When the (10-10) surface of CrIr2 in P-62m (12.4 Å film) is calculated with TM (remark: doubtful: it includes the strain energy of another functional's geometry), the surface energy is 3.08 J/m2.
When the (001) surface plane of KGeTe3 in P-1, no. 2 (film 19.6 angstroms in thickness) is calculated with HSEsol+SOC (remark: doubtful: it includes the strain energy of another functional's geometry), the surface energy is 0.30 J/m2.
When the (100) surface plane of HfRuNiSi2 in I-4m2, no. 119 (film 5.7 angstroms in thickness) is calculated with DFT-HSE06 (remark: doubtful: it includes the strain energy of another functional's geometry), the surface energy is 2.53 J/m2.
We ran SevenNet-l3i5 (machine-learned potential) on the (010) surface of NiTi in Pnma (8.1 Å film) and found that its surface energy is 1.39 J/m2.